Computed values

With r²SCAN with HSE06 band edges, we obtain for an Au<sub>Hf</sub> center in monoclinic hafnia (chemical potentials referenced to the elemental phases) (remark: not checked against measurements) a formation energy with Fermi level in mid gap of 11.61 eV and a most stable charge with Fermi level in mid gap of -1 e. Calculations on the MnP-type PtSi(010) / 7.5 F atoms per nm² / MnP-type PtSi(010) junction (listed from the bottom up, close-packed rows parallel) with r2SCAN (remark: this method missed its lab check; an idealized interface; the parted faces rebuild) yield a work of separation (at the weakest cut) of 0.83 J/m². With HSE06-D3(BJ)//r²SCAN+rVV10, we obtain for the etch step (*C)3SiF + HF(g) → (*C)2SiF2 + *CH (HF breaking the Si-C back bond) on hydrogen-terminated 4H-SiC(0001) with one Si-H bond per top-layer Si atom (cell area 0.98 nm²) (remark: not checked against measurements; on the hexagonally stacked one of this polytype's two terraces) an adsorption energy before reaction (negative if bound) of -0.24 eV and a reaction energy (from the separated reactants to the product) of 0.93 eV. With HSE06 ΔSCF on r²SCAN+rVV10 geometries, we obtain for a Hf atom (bonded to 4 F, and to O of the surface) of intact adsorbed HfF4 on α-cristobalite SiO<sub>2</sub>(101) surface with 2.4 OSi(CH3)3 and 2.4 OH groups per nm² (θ = 0.61 nm⁻²) (remark: its lab check passed, but had no case like this; one of several forms of this termination; its calibration, in a metal, may not carry over; less sure for a transition metal in a compound) a core-level Hf 4f7/2 binding energy (from the vacuum level of the adsorbate-free surface, calibrated to one measured line) of 23.10 eV. With rev-vdW-DF2, we obtain for CHCHC on the Si-terminated (110) surface of Mo<sub>3</sub>Si (remark: this method missed its lab check) a formation energy (against CH4(g) and H2(g)) of 3.16 eV. With a collision-limit estimate on ωB97M(2)//PBE0-D3(BJ), we obtain for the gas-phase reaction BCpMe2 → BMe2 + Cp (remark: not checked against measurements) a log10 of an upper bound on the high-pressure rate constant in s⁻¹ (200 °C) of -20.5, a log10 of an upper bound on the high-pressure rate constant in s⁻¹ (300 °C) of -13.5 and a log10 of an upper bound on the high-pressure rate constant in s⁻¹ (400 °C) of -8.5. With TASK, we obtain for an As DB (neighbors: 2 Ga, 1 In) with H added, close to the interface between Al<sub>2</sub>O<sub>3</sub> and In<sub>0.5</sub>Ga<sub>0.5</sub>As(110) (1.0-Å depth in In<sub>0.5</sub>Ga<sub>0.5</sub>As relative to interface 2, where the lower (110) face of In<sub>0.5</sub>Ga<sub>0.5</sub>As meets Al<sub>2</sub>O<sub>3</sub>) (remark: one site in one model; one charge is only metastable; a lower structure may be missing; the same calculation in HSE06 missed its lab check) a transition level above valence band of In0.5Ga0.5As (0/-1) of 1.45 eV. Calculations on the ligand transfer F* + BCl3 → Cl* + BFCl2, which hands Cl to a top Hf atom (originally bonded to 6 F) on amorphous HfF4 (1.39 nm² cell) with RPBE//r²SCAN+rVV10 (remark: r2SCAN+rVV10 missed its lab check on barriers; a lower path may exist; much of the barrier may be the way back from a partly reacted state; one site of one small amorphous model; this method's largest rise lies between other states) yield a transition-state energy (relative to the separated reactants) of 0.66 eV, a reverse barrier (from the adsorbed products) of 0.25 eV and an overall barrier (largest rise from any state to a later one, desorption included) of 0.70 eV. Calculations on the unimolecular decomposition RuOBr<sub>2</sub>⁻ → O + RuBr<sub>2</sub>⁻ in vacuum with ωB97M-V//ωB97X-D3(BJ) (remark: not checked against measurements; unsure, as CCSD(T) disagrees) yield a dissociation energy at 0 K of 4.37 eV. With RPBE//rev-vdW-DF2, we obtain for the loss of one H atom from adsorbed CH<sub>3</sub>N to the Al/Sc-terminated Al<sub>3</sub>Sc(111) surface, leaving CH<sub>2</sub>N* and H* an activation barrier from the adsorbed reactant of 1.02 eV. With B2GP-PLYP-D3(BJ)//ωB97X-D3(BJ), we obtain for gaseous Ge(dmamp)⁻ (triplet, rearranged, anion of: (1-dimethylamino-2-methyl-2-propoxo)germanium) an electronic energy of the singlet relative to the triplet of 0.44 eV. Calculations on the gas-phase reaction HfCp(OMe)3 → HfCp(OMe)2 + OMe with PBE0-D3(BJ) (remark: not checked against measurements) yield a bond dissociation enthalpy at 298 K of 443.1 kJ/mol and a reaction entropy at 298 K and 1 bar of 173 J/(mol K). Calculations on the reaction of adsorbed SiH<sub>4</sub> with adsorbed Cl to give adsorbed SiH<sub>3</sub> and adsorbed HCl on Mo(110) pre-covered with 8.9 Cl atoms per nm² (supercell area of 1.12 nm²) with r²SCAN+rVV10//rev-vdW-DF2 (remark: the same calculation in rev-vdW-DF2 missed its lab check on clean surfaces' barriers; an adsorbed state may be short-lived; it may split as it lands; a lower path, on which other bonds change too, may exist; only an estimate, as no saddle converged) yield an activation barrier from the separately adsorbed reactants of 2.00 eV. Calculations on Sc,Ta-codoped polar orthorhombic ZrO<sub>2</sub> (Pca2₁) with 6.25% Sc and 6.25% Ta on the cation sites (zero stress, single Zr<sub>28</sub>Sc<sub>2</sub>Ta<sub>2</sub>O<sub>64</sub> SQS, homogeneous polarization switching via the tetragonal phase) with HSE06 on r²SCAN+rVV10 geometries (remark: not checked against measurements) yield a switching barrier of 44.6 meV per formula unit. Calculations on a free-standing 0.42 nm diameter [111] nanowire of PtAl intermetallic in P2<sub>1</sub>3 (wire stoichiometry Al<sub>4</sub>Pt<sub>4</sub>, 8 atoms in the 1D unit cell) with r2SCAN (remark: this method missed its lab check on elements' work functions; partly reconstructed from the ideal cut; counted from a Fermi level inside its gap) yield a work function of 4.13 eV. Calculations on the reaction SiH2I2(g) → SiH2I* + I* (dissociative adsorption) at the two atoms of one dimer (bare Ge and bare Ge) on otherwise H-passivated Ge(001)-2×1 surface (2.56 nm² supercell) with transition-state theory on r²SCAN+rVV10 (remark: this method missed its lab check on barriers) yield a log10 of the rate of crossing the barrier in s⁻¹ (from the gas at 1 Torr, per free site, 300 °C) of 4.0, a log10 of the rate of crossing the barrier in s⁻¹ (from the gas at 1 Torr, per free site, 400 °C) of 3.4, a log10 of the rate of crossing the barrier in s⁻¹ (from the gas at 1 Torr, per free site, 500 °C) of 3.0, a log10 of the rate constant of crossing the barrier in s⁻¹ (from the adsorbed state, 300 °C) of 10.9, a log10 of the rate constant of crossing the barrier in s⁻¹ (from the adsorbed state, 400 °C) of 11.1 and a log10 of the rate constant of crossing the barrier in s⁻¹ (from the adsorbed state, 500 °C) of 11.2.